[r2SCAN] Ba2UO10P2 (P-1, #2), at 300 K: median heat-carrier speed in the most thermally conductive direction = 1.7 km/s, median relaxation time τ of the heat carriers in the direction of maximum thermal conductivity = 7.4 ps
[r2SCAN+U+rVV10] rhombohedral CrI3, at 300 K: median heat-carrier speed in the most thermally conductive direction = 1.2 km/s, median relaxation time τ of the heat carriers in the direction of maximum thermal conductivity = 15 ps
[r2SCAN] matlockite-type CaClF, at 600 K: median heat-carrier speed in the most thermally conductive direction = 2.2 km/s, median relaxation time τ of the heat carriers in the direction of maximum thermal conductivity = 0.74 ps
[r2SCAN] BaSrTa2O7 (Immm), at 300 K: median phonon group velocity (heat-carrying modes, minimum-κ direction) = 2.0 km/s, median heat-carrier lifetime in the least thermally conductive direction = 24 ps